First-principles data

compound; system; functional; remark; result
hydroxylated monoclinic HfO2(-111), with 2.3 terminal OH and 2.3 bridging OH per nm²; Cl atom (bonded to Zr) of intact adsorbed ZrCl4, coverage 0.76 per nm²; PBEsol ΔSCF on r2SCAN+rVV10 geometries; "its lab check passed, but had no case like this; at best metastable, as a reacted form is lower; a bond of the surface opens"; core-level Cl 2p3/2 binding energy (from the vacuum level of the adsorbate-free surface, calibrated to one measured line) 203.39 eV
(2×2)-O/Ru(0001) (0.25 ML, hcp hollow); "Cl atom (in Cl3Ti; bonded to Ti) of reacted TiCl4 (split into Cl3Ti (on O and Ru) and Cl (on Ru)), adsorbate coverage of 0.99 per nm²"; PBEsol ΔSCF on r2SCAN+rVV10 geometries; "its lab check passed, but had no case like this; other products may be lower"; core-level Cl 2p3/2 binding energy (from the Fermi level, calibrated to one measured line) 198.13 eV
Si0.5Ge0.5(100)-(2×1) with the dangling bond of every dimer atom saturated by one H; Cl atom (bonded to Si of the surface) of reacted ClF3 (split into Cl (on Si) and 3 × F (on Si)), adsorbate coverage of 0.82 per nm²; PBEsol ΔSCF on r2SCAN+rVV10 geometries; "one random arrangement of the alloy; other products may be lower"; core-level Cl 2p3/2 binding energy (from the vacuum level of the adsorbate-free surface, calibrated to one measured line) 203.73 eV
Mo(110) slab with a p(2×1) array of O adatoms in threefold-coordinated hollows (½ monolayer); "Cl atom (in Cl2HSi; bonded to Si; one of 2 alike) of reacted SiHCl3 (split into Cl2HSi (on O) and Cl (on Mo)), adsorbate coverage of 0.89 per nm²"; r2SCAN ΔSCF on r2SCAN+rVV10 geometries; "its lab check passed, but had no case like this; other products may be lower"; core-level Cl 2p3/2 binding energy (from the Fermi level, calibrated to one measured line) 200.25 eV
α-cristobalite SiO2(101) slab with single (Q3) silanols at a coverage of 4.9 nm⁻²; "Cl atom (in Cl3HOTa; bonded to Ta; Cl-Ta 2.38 Å; one of 2 alike) of the adsorbed product of the step O-TaCl4* + H2O → O-TaCl3(OH)* + HCl (earlier: TaCl5 binds at O-H and loses Cl as HCl), adsorbate coverage of 0.61 per nm²"; PBEsol ΔSCF on r2SCAN+rVV10 geometries; "its lab check passed, but had no case like this; the product may have lower forms"; core-level Cl 2p3/2 binding energy (from the vacuum level of the adsorbate-free surface, calibrated to one measured line) 204.76 eV
bare NiSi(010), in the setting Pnma, whose b is the shortest axis; Cl atom (bonded to Zr, and to 2 Ni of the surface) of intact adsorbed ZrCl4, coverage 0.89 per nm²; RPBE ΔSCF on r2SCAN+rVV10 geometries; "its lab check passed, but had no case like this; the thin slab distorts; the surface is metastable, as it has a lower form; a bond of the surface opens"; core-level Cl 2p3/2 binding energy (from the Fermi level, calibrated to one measured line) 199.23 eV
Ir(111), with a quarter layer of O in fcc hollows (2×2); "Cl atom (bonded to Ti, and to Ir of the surface; one of 2 alike) of intact adsorbed TiCl4, coverage 0.98 per nm²"; r2SCAN ΔSCF on r2SCAN+rVV10 geometries; its lab check passed, but had no case like this; core-level Cl 2p3/2 binding energy (from the Fermi level, calibrated to one measured line) 198.07 eV
bare CoSi2(111) slab whose topmost trilayer is Si–Co–Si; "Cl atom (bonded to In, and to Si of the surface; one of 2 alike) of intact adsorbed InCl3, adsorbate coverage of 0.91 per nm²"; r2SCAN ΔSCF on r2SCAN+rVV10 geometries; "its lab check passed, but had no case like this; at best metastable, as a reacted form is lower"; core-level Cl 2p3/2 binding energy (from the Fermi level, calibrated to one measured line) 198.60 eV